Relaxed structures from a DFT study of F on O's site next to a vacancy of In in In2O3 (Ia-3)

They can include metastable forms and reference structures, such as a clean host or a free molecule. Learned potentials proposed many of the starting structures, and made any amorphous part.

A periodic cell (FIn63O95, charge -2), relaxed in HSE06:
159
Lattice="0 -10.157 -10.157 0 -10.157 10.157 -10.157 0 10.157" pbc="T T T"
In -2.188 -10.154 -7.614
In 0 -7.626 -7.27
O -0.954 -11.578 -6.417
O -1.423 -8.819 -6.045
In -2.545 -12.354 -5.087
O -1.441 -13.917 -4.139
O -3.682 -8.805 -4.137
O -4.102 -11.576 -3.743
O -1.337 -11.162 -3.665
O -0.945 -6.486 -3.732
In -0.04 -12.738 -2.94
In -2.202 -15.241 -2.539
In -2.885 -10.14 -2.539
In -2.171 -5.085 -2.523
In -0.005 -17.78 -2.198
In -5.074 -12.697 -2.203
O -1.474 -8.996 -1.617
O -3.725 -14.268 -1.415
O -0.962 -13.806 -1.373
O -6.437 -11.138 -1.428
O -4.192 -8.747 -1.347
O -0.969 -3.617 -1.332
O -1.43 -16.588 -0.982
O -3.677 -11.511 -0.996
O -1.409 -6.354 -0.947
In -0.006 -15.251 -0.008
In -2.543 -13.03 0.018
In -7.618 -12.355 -0.004
In -5.089 -10.165 -0.009
In -2.487 -8.003 -0.033
In -5.067 -5.096 -0.005
In -2.541 -2.885 0.001
In -0.002 -0.004 -0.001
O -3.666 -6.439 0.942
O -3.661 -16.591 0.968
O -6.541 -8.826 0.963
O -1.427 -1.341 0.976
O -1.586 -11.636 1.156
O -0.969 -18.899 1.345
O -6.062 -11.593 1.348
O -4.095 -3.677 1.345
O -1.343 -14.351 1.392
O -4.133 -13.842 1.356
O -8.821 -11.13 1.415
O -3.805 -9.222 1.408
O -6.425 -6.059 1.418
O -1.337 -4.097 1.435
O -1.167 -8.56 1.471
In -0.024 -12.648 2.16
In -5.067 -7.64 2.164
In -2.88 -15.242 2.536
In -7.274 -10.16 2.529
In -2.16 -10.135 2.483
In -2.88 -5.113 2.515
In -5.057 -12.685 2.887
In -0.015 -7.623 2.864
In -5.055 -2.547 2.897
O -8.819 -9.207 3.635
O -6.428 -4.112 3.643
O -4.104 -16.653 3.739
O -1.347 -16.222 3.665
O -6.416 -14.261 3.67
O -9.176 -13.8 3.747
O -3.729 -11.112 3.668
O -6.052 -8.736 3.722
O -4.112 -6.51 3.724
O -1.35 -6.029 3.674
O -3.713 -0.97 3.663
O -0.943 -11.571 3.8
O -3.649 -13.887 4.115
O -6.51 -11.499 4.115
O -8.734 -6.429 4.093
O -3.658 -3.744 4.102
O -1.41 -8.815 4.185
In -7.634 -2.883 5.049
In -2.523 -17.429 5.105
In -5.067 -15.232 5.084
In -0.002 -15.233 5.074
In -7.611 -13.035 5.091
In -2.521 -12.333 5.07
In -10.154 -10.156 5.091
In -5.06 -10.15 5.062
In 0 -10.15 5.085
In -7.617 -7.967 5.06
In -2.535 -7.276 5.075
In -5.086 -5.086 5.062
O -6.499 -16.574 6.047
O -6.504 -6.423 6.038
O -1.423 -13.888 6.056
O -8.731 -11.504 6.135
O -3.659 -8.805 6.064
O -9.186 -8.734 6.349
O -6.055 -13.814 6.437
O -4.115 -11.578 6.428
O -0.969 -6.493 6.431
O -6.045 -3.66 6.413
O -6.434 -19.342 6.493
O -3.73 -16.201 6.509
O -8.817 -14.275 6.491
O -1.343 -11.126 6.537
O -6.394 -9.189 6.474
O -3.737 -6.046 6.488
O -8.807 -4.094 6.483
In -5.084 -17.777 7.272
In -0.001 -12.693 7.27
In -5.084 -7.613 7.269
In -7.275 -15.229 7.63
In -2.89 -10.159 7.619
In -7.932 -10.098 7.63
In -7.274 -5.072 7.614
In -5.087 -12.688 7.977
In -10.137 -7.659 7.992
O -8.82 -16.216 8.722
O -3.733 -14.258 8.731
O -1.352 -9.186 8.745
O -8.808 -5.983 8.744
O -6.067 -16.645 8.805
F -9.082 -11.797 8.795
O -6.461 -11.142 8.77
O -4.113 -8.733 8.815
O -6.025 -6.478 8.8
O -9.187 -1.419 8.815
O -8.572 -8.713 9
O -8.747 -18.974 9.183
O -6.486 -13.886 9.21
O -3.663 -11.494 9.188
O -6.492 -3.727 9.182
In -7.621 -7.287 10.139
In -7.624 -17.434 10.157
In -5.077 -10.14 10.16
In -2.54 -7.964 10.162
In -10.149 -5.073 10.162
In -5.078 -5.08 10.157
In -7.553 -12.37 10.29
O -8.736 -13.964 11.088
O -6.485 -8.812 11.144
O -8.728 -3.724 11.142
O -9.192 -16.696 11.49
O -5.925 -11.562 11.515
O -9.158 -6.484 11.505
O -3.72 -9.179 11.584
O -6.415 -6.051 11.575
O -8.65 -11.337 11.739
In -5.079 -7.617 12.356
In -10.153 -2.539 12.354
In -7.982 -15.239 12.678
In -7.281 -10.161 12.706
In -7.95 -5.081 12.695
O -8.807 -9.165 13.828
O -9.207 -13.832 13.872
O -6.046 -8.736 13.895
O -6.468 -11.511 14.285
O -8.735 -6.414 14.263
In -5.079 -10.155 15.235
In -7.622 -7.959 15.231
In -10.155 -5.092 15.222
O -8.728 -11.498 16.21
O -9.182 -8.731 16.59
In -7.964 -10.158 17.773

A periodic cell (FIn63O95, charge +2, net moment 2 μB), relaxed in HSE06:
159
Lattice="0 -10.157 -10.157 0 -10.157 10.157 -10.157 0 10.157" pbc="T T T"
In -2.185 -10.151 -7.621
In -0.014 -7.625 -7.274
O -0.963 -11.568 -6.413
O -1.445 -8.821 -6.026
In -2.494 -12.379 -5.102
O -1.409 -13.894 -4.094
O -3.763 -8.816 -4.081
O -4.045 -11.607 -3.767
O -1.329 -11.128 -3.651
O -0.971 -6.499 -3.735
O -6.208 -9.723 -3.018
In -2.172 -15.257 -2.536
In -2.86 -10.16 -2.538
In -2.176 -5.061 -2.54
In -4.971 -12.787 -2.284
O -6.204 -10.602 -2.06
O -3.708 -14.286 -1.409
O -1.331 -9.189 -1.425
O -0.967 -13.822 -1.339
O -4.049 -8.711 -1.312
O -0.985 -3.666 -1.326
O -1.395 -16.602 -0.982
O -3.763 -11.501 -0.995
O -1.41 -6.423 -0.98
In -5.077 -15.222 0.013
In -0.01 -15.25 0.001
In -2.541 -13.039 0.003
In -7.727 -12.398 0.031
In -5.026 -10.085 0.042
In -2.5 -7.938 0.023
In -0.011 -5.092 0.006
In -2.553 -2.893 -0.005
In -0.061 -0.114 -0.038
O -6.514 -8.792 0.929
O -3.655 -16.57 0.984
O -1.447 -11.494 0.95
O -3.654 -6.414 0.976
O -1.459 -1.373 0.992
O -6.097 -11.546 1.184
O -0.964 -18.925 1.333
O -4.127 -13.793 1.333
O -0.972 -8.747 1.336
O -4.103 -3.652 1.339
O -1.354 -14.26 1.423
O -8.855 -11.137 1.444
O -3.731 -9.162 1.449
O -6.407 -6.025 1.448
O -1.345 -4.117 1.424
In -0.014 -12.69 2.201
In -5.075 -7.601 2.209
In -0.027 -2.56 2.221
In -2.885 -15.236 2.542
In -2.197 -10.167 2.539
In -7.308 -10.14 2.511
In -2.878 -5.08 2.538
In -5.092 -12.691 2.855
In -0.03 -7.595 2.853
In -5.068 -2.556 2.869
O -3.753 -11.14 3.633
O -6.403 -4.135 3.633
O -3.716 -0.998 3.627
O -4.127 -16.68 3.748
O -1.353 -16.212 3.66
O -6.418 -14.278 3.66
O -9.186 -13.804 3.748
O -0.976 -11.554 3.747
O -8.826 -9.175 3.657
O -6.066 -8.743 3.709
O -4.103 -6.508 3.739
O -1.346 -6.042 3.656
O -6.508 -11.512 4.032
O -3.66 -13.902 4.098
O -1.469 -8.784 4.081
O -8.747 -6.412 4.116
O -3.65 -3.746 4.103
In -7.557 -2.972 5.039
In -5.012 -0.072 5.029
In -2.541 -17.435 5.079
In -5.079 -15.253 5.069
In -0.007 -15.226 5.086
In -7.614 -13.047 5.072
In -2.539 -12.358 5.075
In -10.144 -10.158 5.088
In -5.084 -10.158 5.059
In -0.084 -10.033 5.112
In -7.622 -7.959 5.078
In -2.555 -7.264 5.084
In -5.062 -5.114 5.064
In -0.012 -5.065 5.074
O -6.472 -16.754 6.112
O -1.4 -13.872 6.063
O -8.714 -11.511 6.05
O -3.662 -8.82 6.054
O -6.504 -6.426 6.055
O -6.053 -13.878 6.418
O -4.123 -11.59 6.406
O -9.177 -8.741 6.426
O -0.981 -6.497 6.405
O -6.019 -3.694 6.395
O -3.713 -16.19 6.492
O -8.806 -14.291 6.51
O -1.342 -11.117 6.516
O -6.415 -9.19 6.488
O -3.737 -6.051 6.514
O -8.796 -4.053 6.501
In -10.139 -12.7 7.282
In -0.003 -12.67 7.342
In -5.081 -7.617 7.284
In -4.978 -17.69 7.366
In -7.28 -15.259 7.625
In -7.948 -10.158 7.62
In -2.901 -10.157 7.621
In -7.278 -5.067 7.614
In -10.152 -17.805 7.896
In -5.087 -12.7 7.955
In -10.141 -7.616 7.958
O -8.795 -16.298 8.736
O -3.741 -14.265 8.724
O -1.303 -9.194 8.721
O -8.805 -6.031 8.734
O -6.027 -16.629 8.846
O -9.178 -11.574 8.815
O -6.415 -11.124 8.753
O -4.103 -8.725 8.833
O -6.049 -6.444 8.821
O -9.169 -1.496 8.877
O -6.469 -3.566 9.125
O -6.512 -13.894 9.181
O -3.661 -11.495 9.184
O -8.716 -8.806 9.191
F -8.817 -18.921 9.396
In -7.58 -17.35 10.206
In -5.068 -15.205 10.172
In -7.623 -12.356 10.162
In -10.146 -10.157 10.151
In -5.079 -10.158 10.181
In -2.526 -7.957 10.169
In -7.614 -7.271 10.169
O -8.749 -13.904 11.124
O -6.503 -8.805 11.205
O -8.749 -3.776 11.155
O -9.188 -16.656 11.507
O -6.066 -11.573 11.526
O -9.186 -6.509 11.489
O -8.827 -11.14 11.584
O -3.747 -9.175 11.603
O -6.417 -6.039 11.578
In -5.089 -7.625 12.382
In -7.983 -15.235 12.699
In -7.307 -10.176 12.73
In -7.963 -5.078 12.697
O -8.858 -9.163 13.783
O -9.185 -13.807 13.896
O -6.095 -8.768 14.052
O -8.75 -6.378 14.24
O -6.489 -11.522 14.301
In -7.73 -7.917 15.201
O -8.874 -11.584 15.966
O -9.162 -8.673 16.522

A periodic cell (FIn63O95, charge +1, net moment 1 μB), relaxed in HSE06:
159
Lattice="0 -10.157 -10.157 0 -10.157 10.157 -10.157 0 10.157" pbc="T T T"
In -2.187 -10.151 -7.622
In -0.01 -7.627 -7.277
O -0.964 -11.571 -6.412
O -1.447 -8.825 -6.028
In -2.5 -12.374 -5.106
O -1.41 -13.886 -4.104
O -3.76 -8.812 -4.079
O -4.045 -11.601 -3.768
O -0.976 -6.516 -3.739
O -1.331 -11.123 -3.65
O -6.19 -9.707 -3.012
In -2.153 -5.038 -2.557
In -2.183 -15.252 -2.545
In -2.863 -10.156 -2.537
In -4.992 -12.78 -2.294
O -6.194 -10.584 -2.054
O -3.715 -14.278 -1.417
O -0.973 -13.82 -1.351
O -1.331 -9.187 -1.424
O -0.957 -3.648 -1.359
O -4.042 -8.702 -1.306
O -1.398 -16.598 -0.988
O -3.772 -11.497 -1
O -1.409 -6.415 -0.983
In -5.083 -15.218 0.007
In -0.01 -15.249 -0.008
In -2.548 -13.035 -0.006
In -7.728 -12.395 0.038
In -5.018 -10.078 0.048
In -2.49 -7.932 0.029
In -0.004 -5.081 -0.01
In -2.533 -2.891 -0.026
In -0.061 -0.115 -0.037
O -1.451 -11.492 0.931
O -6.509 -8.784 0.931
O -3.658 -16.569 0.977
O -3.652 -6.41 0.976
O -1.463 -1.371 0.997
O -6.094 -11.539 1.186
O -0.963 -18.925 1.333
O -4.133 -13.791 1.329
O -0.968 -8.748 1.341
O -4.096 -3.645 1.337
O -1.365 -14.266 1.403
O -1.342 -4.115 1.414
O -8.855 -11.137 1.467
O -3.722 -9.157 1.458
O -6.403 -6.015 1.453
In -0.024 -12.7 2.193
In -5.072 -7.596 2.212
In -0.027 -2.559 2.221
In -2.885 -15.233 2.539
In -7.306 -10.14 2.513
In -2.876 -5.075 2.539
In -2.181 -10.161 2.562
In -5.09 -12.687 2.856
In -0.02 -7.617 2.874
In -5.083 -2.557 2.872
O -1.358 -16.223 3.649
O -3.765 -11.132 3.632
O -3.713 -0.994 3.627
O -4.123 -16.673 3.744
O -6.421 -14.279 3.657
O -9.192 -13.805 3.75
O -1.002 -11.573 3.71
O -8.828 -9.184 3.66
O -6.068 -8.745 3.706
O -4.104 -6.501 3.74
O -1.347 -6.049 3.651
O -6.434 -4.1 3.655
O -6.514 -11.516 4.031
O -3.665 -13.896 4.091
O -1.413 -8.813 4.117
O -8.747 -6.437 4.105
O -3.654 -3.742 4.099
In -5.019 -0.068 5.028
In -2.54 -17.434 5.078
In -5.074 -15.247 5.068
In -0.006 -15.235 5.078
In -7.618 -13.051 5.068
In -2.528 -12.351 5.075
In -10.147 -10.159 5.087
In -5.088 -10.162 5.059
In -7.624 -7.963 5.077
In -2.542 -7.283 5.077
In -5.084 -5.093 5.061
In -0.015 -5.07 5.073
In -7.65 -2.888 5.059
O -1.406 -13.884 6.038
O -8.717 -11.514 6.047
O -3.674 -8.814 6.045
O -6.495 -6.438 6.047
O -6.461 -16.744 6.113
O -6.056 -13.877 6.415
O -4.142 -11.591 6.4
O -9.18 -8.745 6.429
O -0.994 -6.48 6.407
O -6.038 -3.679 6.393
O -3.708 -16.181 6.492
O -8.808 -14.292 6.509
O -1.381 -11.11 6.508
O -6.421 -9.194 6.486
O -3.74 -6.044 6.501
O -8.802 -4.155 6.494
In -10.142 -12.7 7.276
In -5.078 -7.612 7.273
In -4.968 -17.681 7.369
In -7.277 -15.259 7.622
In -7.951 -10.159 7.619
In -2.897 -10.155 7.609
In -7.278 -5.075 7.6
In -10.153 -17.801 7.886
In -5.083 -12.699 7.951
In -10.142 -7.614 7.959
O -8.791 -16.292 8.733
O -3.732 -14.262 8.72
O -6.416 -11.124 8.746
O -1.303 -9.186 8.725
O -8.797 -6.047 8.748
O -9.18 -11.576 8.807
O -4.101 -8.724 8.824
O -6.047 -6.446 8.816
O -6.022 -16.625 8.851
O -9.186 -1.508 8.927
O -6.471 -3.568 9.134
O -6.504 -13.892 9.176
O -3.658 -11.492 9.179
O -8.717 -8.814 9.194
F -8.817 -18.912 9.406
In -7.579 -17.342 10.208
In -5.06 -15.197 10.172
In -7.624 -12.356 10.156
In -10.149 -10.162 10.153
In -5.075 -10.159 10.172
In -2.524 -7.956 10.163
In -7.619 -7.273 10.172
O -8.751 -13.904 11.098
O -6.496 -8.805 11.197
O -8.745 -3.778 11.163
O -9.187 -16.654 11.502
O -6.06 -11.576 11.506
O -9.193 -6.512 11.497
O -8.826 -11.145 11.579
O -3.744 -9.172 11.597
O -6.418 -6.04 11.576
In -5.086 -7.622 12.379
In -7.985 -15.227 12.706
In -7.296 -10.177 12.72
In -7.968 -5.085 12.697
O -9.215 -13.857 13.85
O -8.824 -9.163 13.772
O -6.077 -8.746 14.051
O -8.745 -6.373 14.244
O -6.47 -11.501 14.267
In -7.72 -7.915 15.204
In -10.118 -10.143 15.295
O -8.881 -11.629 16.019
O -9.166 -8.616 16.508
In -10.082 -12.63 17.427

A periodic cell (FIn63O95), relaxed in HSE06:
159
Lattice="0 -10.157 -10.157 0 -10.157 10.157 -10.157 0 10.157" pbc="T T T"
In -2.205 -10.149 -7.601
In -0.005 -7.629 -7.281
O -0.957 -11.571 -6.413
O -1.414 -8.82 -6.041
In -2.492 -12.367 -5.102
In -5.061 -10.231 -5.01
O -1.399 -13.884 -4.107
O -3.657 -8.824 -4.1
O -3.985 -11.626 -3.757
O -0.966 -6.514 -3.735
O -1.288 -11.122 -3.65
O -6.107 -9.656 -3.08
In -2.176 -5.063 -2.555
In -2.205 -15.227 -2.544
In -2.829 -10.156 -2.536
In -0.021 -17.793 -2.265
In -5.044 -12.66 -2.266
O -6.115 -10.628 -1.986
O -3.736 -14.249 -1.425
O -0.963 -13.823 -1.352
O -1.287 -9.19 -1.421
O -0.978 -3.664 -1.362
O -3.979 -8.677 -1.313
O -1.413 -16.59 -0.985
O -3.67 -11.488 -0.978
O -1.398 -6.418 -0.977
In -5.058 -10.073 -0.067
In -5.079 -15.2 -0.003
In -0.01 -15.248 -0.008
In -2.538 -13.029 -0.012
In -7.736 -12.361 0.006
In -2.481 -7.94 0.029
In -5.059 -5.059 0.008
In 0 -5.074 -0.011
In -2.539 -2.896 -0.021
O -1.417 -11.499 0.947
O -6.513 -8.78 0.923
O -3.666 -16.566 0.979
O -3.643 -6.412 0.979
O -1.484 -1.369 1.011
O -6.096 -11.534 1.168
O -0.978 -18.921 1.334
O -4.127 -13.79 1.333
O -0.963 -8.749 1.346
O -4.104 -3.648 1.34
O -1.364 -14.269 1.404
O -3.739 -9.178 1.426
O -6.401 -6.02 1.45
O -1.342 -4.115 1.418
O -8.863 -11.124 1.459
In -0.019 -12.699 2.2
In -5.061 -7.614 2.197
In -0.023 -2.555 2.215
In -2.888 -15.233 2.541
In -2.199 -10.165 2.544
In -7.293 -10.14 2.492
In -2.881 -5.075 2.54
In -5.098 -12.686 2.843
In -0.016 -7.621 2.883
In -5.071 -2.541 2.89
O -3.771 -11.136 3.632
O -4.118 -16.675 3.744
O -1.357 -16.221 3.652
O -6.42 -14.287 3.662
O -9.192 -13.809 3.749
O -1.019 -11.577 3.711
O -8.809 -9.185 3.654
O -6.06 -8.747 3.703
O -4.112 -6.501 3.74
O -1.347 -6.05 3.651
O -6.431 -4.098 3.66
O -3.73 -0.975 3.662
O -6.516 -11.518 4.021
O -3.674 -13.9 4.093
O -1.434 -8.815 4.107
O -8.744 -6.437 4.102
O -3.646 -3.742 4.1
In -2.531 -17.441 5.087
In -5.071 -15.266 5.081
In -0.006 -15.235 5.08
In -7.609 -13.059 5.067
In -2.541 -12.358 5.074
In -10.13 -10.159 5.082
In -5.092 -10.163 5.054
In -7.616 -7.96 5.071
In -2.548 -7.279 5.074
In -5.084 -5.076 5.072
In -0.011 -5.078 5.077
In -7.651 -2.883 5.073
O -1.422 -13.894 6.04
O -8.693 -11.516 6.047
O -3.678 -8.812 6.047
O -6.497 -6.429 6.049
O -6.475 -16.746 6.106
O -6.052 -13.882 6.419
O -4.158 -11.591 6.402
O -9.167 -8.742 6.428
O -1.015 -6.466 6.413
O -6.037 -3.654 6.406
O -3.729 -16.214 6.505
O -8.799 -14.297 6.509
O -1.406 -11.116 6.509
O -6.417 -9.192 6.485
O -3.748 -6.042 6.501
O -8.807 -4.158 6.499
In -5.019 -17.801 7.342
In -10.13 -12.702 7.276
In -5.082 -7.607 7.273
In -7.266 -15.278 7.619
In -7.945 -10.159 7.621
In -2.912 -10.154 7.612
In -7.267 -5.055 7.607
In -5.088 -12.704 7.956
In -10.129 -7.613 7.963
O -8.799 -16.292 8.731
O -3.74 -14.264 8.723
O -1.328 -9.181 8.728
O -6.022 -16.649 8.84
O -9.166 -11.58 8.812
O -6.412 -11.126 8.752
O -4.117 -8.724 8.827
O -6.043 -6.441 8.816
O -8.788 -6.042 8.752
O -9.253 -1.524 8.939
O -6.484 -3.565 9.142
O -6.506 -13.901 9.178
O -3.663 -11.495 9.182
O -8.692 -8.813 9.197
F -8.853 -18.902 9.416
In -0.088 -10.266 10.126
In -7.58 -17.347 10.199
In -7.616 -12.36 10.166
In -10.131 -10.162 10.162
In -5.077 -10.158 10.181
In -2.537 -7.95 10.168
In -7.61 -7.265 10.177
O -8.748 -13.905 11.103
O -6.498 -8.803 11.21
O -8.741 -3.764 11.158
O -9.185 -16.653 11.501
O -6.052 -11.575 11.515
O -9.192 -6.509 11.501
O -8.808 -11.145 11.589
O -3.75 -9.169 11.601
O -6.416 -6.033 11.575
In -5.094 -7.624 12.397
In -7.976 -15.228 12.707
In -7.282 -10.177 12.746
In -7.97 -5.085 12.699
O -8.832 -9.176 13.782
O -9.213 -13.86 13.852
O -6.079 -8.753 14.071
O -6.473 -11.508 14.284
O -8.742 -6.389 14.253
In -7.728 -7.95 15.24
In -10.146 -10.148 15.293
O -8.92 -11.645 16.007
O -9.234 -8.605 16.496
In -10.107 -12.64 17.425

A periodic cell (FIn63O95, charge -1, net moment 1 μB), relaxed in HSE06:
159
Lattice="0 -10.157 -10.157 0 -10.157 10.157 -10.157 0 10.157" pbc="T T T"
In -2.206 -10.148 -7.601
In -0.005 -7.629 -7.283
O -0.957 -11.571 -6.413
O -1.415 -8.821 -6.042
In -2.492 -12.367 -5.103
In -5.062 -10.23 -5.011
O -1.401 -13.884 -4.107
O -3.657 -8.825 -4.1
O -3.985 -11.626 -3.758
O -1.288 -11.122 -3.65
O -0.966 -6.514 -3.737
O -6.111 -9.655 -3.081
In -2.177 -5.063 -2.556
In -2.206 -15.227 -2.545
In -2.828 -10.156 -2.536
In -0.022 -17.793 -2.267
In -5.045 -12.659 -2.266
O -6.119 -10.629 -1.986
O -3.737 -14.247 -1.428
O -0.964 -13.822 -1.352
O -1.286 -9.19 -1.422
O -0.979 -3.663 -1.362
O -3.979 -8.677 -1.313
O -1.413 -16.588 -0.986
O -3.67 -11.487 -0.979
O -1.399 -6.417 -0.978
In -5.059 -10.074 -0.067
In -5.079 -15.2 -0.003
In -0.01 -15.248 -0.009
In -2.538 -13.028 -0.012
In -7.735 -12.361 0.003
In -2.481 -7.939 0.028
In -5.058 -5.059 0.007
In 0.001 -5.073 -0.012
In -2.539 -2.895 -0.021
O -1.418 -11.497 0.947
O -6.513 -8.78 0.923
O -3.665 -16.565 0.979
O -3.642 -6.411 0.978
O -1.485 -1.368 1.011
O -6.095 -11.534 1.168
O -0.977 -18.92 1.332
O -4.125 -13.789 1.331
O -0.962 -8.748 1.344
O -4.103 -3.648 1.339
O -1.361 -14.268 1.404
O -3.739 -9.177 1.425
O -1.341 -4.114 1.417
O -8.864 -11.123 1.458
O -6.399 -6.02 1.45
In -0.019 -12.699 2.2
In -5.06 -7.614 2.197
In -0.022 -2.555 2.215
In -2.886 -15.233 2.54
In -2.2 -10.165 2.543
In -7.293 -10.139 2.492
In -2.879 -5.075 2.54
In -5.098 -12.685 2.84
In -0.015 -7.621 2.882
In -5.071 -2.541 2.889
O -3.771 -11.135 3.631
O -1.346 -6.05 3.65
O -4.116 -16.675 3.745
O -1.354 -16.221 3.65
O -6.418 -14.285 3.66
O -9.191 -13.808 3.749
O -1.018 -11.576 3.712
O -8.81 -9.184 3.653
O -6.06 -8.744 3.704
O -4.112 -6.5 3.739
O -6.429 -4.098 3.658
O -3.731 -0.976 3.661
O -6.517 -11.516 4.022
O -3.672 -13.9 4.092
O -1.435 -8.816 4.105
O -8.743 -6.435 4.101
O -3.645 -3.743 4.099
In -2.531 -17.442 5.086
In -5.07 -15.266 5.081
In -0.006 -15.235 5.08
In -7.608 -13.057 5.067
In -2.541 -12.358 5.073
In -10.13 -10.159 5.081
In -5.091 -10.163 5.054
In -7.616 -7.958 5.071
In -2.548 -7.28 5.073
In -5.084 -5.076 5.071
In -0.01 -5.077 5.077
In -7.65 -2.883 5.072
O -1.421 -13.894 6.039
O -8.693 -11.514 6.047
O -3.678 -8.812 6.047
O -6.498 -6.427 6.048
O -6.475 -16.744 6.107
O -6.052 -13.879 6.418
O -4.155 -11.591 6.401
O -9.167 -8.74 6.426
O -1.015 -6.466 6.411
O -6.037 -3.652 6.403
O -3.729 -16.214 6.506
O -8.801 -14.296 6.51
O -1.404 -11.116 6.508
O -6.416 -9.19 6.485
O -3.749 -6.042 6.5
O -8.807 -4.157 6.499
In -5.02 -17.802 7.341
In -10.13 -12.702 7.276
In -5.082 -7.607 7.273
In -7.267 -15.278 7.618
In -7.943 -10.159 7.62
In -2.911 -10.154 7.611
In -7.267 -5.054 7.607
In -5.088 -12.704 7.954
In -10.129 -7.612 7.962
O -8.8 -16.293 8.729
O -3.741 -14.264 8.723
O -1.327 -9.18 8.726
O -6.021 -16.651 8.841
O -9.166 -11.581 8.813
O -6.411 -11.127 8.751
O -4.114 -8.724 8.827
O -6.043 -6.442 8.816
O -8.789 -6.043 8.75
O -9.255 -1.524 8.938
O -6.485 -3.567 9.14
O -6.507 -13.903 9.178
O -3.662 -11.494 9.181
O -8.693 -8.814 9.195
F -8.849 -18.905 9.413
In -0.088 -10.266 10.126
In -7.579 -17.347 10.198
In -7.616 -12.361 10.165
In -10.131 -10.162 10.162
In -5.077 -10.158 10.18
In -2.537 -7.949 10.168
In -7.609 -7.266 10.176
O -8.747 -13.907 11.103
O -6.498 -8.805 11.208
O -8.741 -3.763 11.157
O -9.184 -16.654 11.5
O -6.052 -11.577 11.514
O -9.191 -6.509 11.499
O -8.808 -11.146 11.59
O -3.75 -9.169 11.601
O -6.414 -6.035 11.576
In -5.094 -7.625 12.398
In -7.974 -15.228 12.706
In -7.282 -10.177 12.745
In -7.967 -5.085 12.699
O -8.833 -9.177 13.781
O -9.211 -13.859 13.853
O -6.079 -8.753 14.071
O -6.474 -11.508 14.283
O -8.742 -6.389 14.252
In -7.727 -7.951 15.24
In -10.145 -10.148 15.292
O -8.918 -11.643 16.007
O -9.235 -8.607 16.495
In -10.107 -12.639 17.425
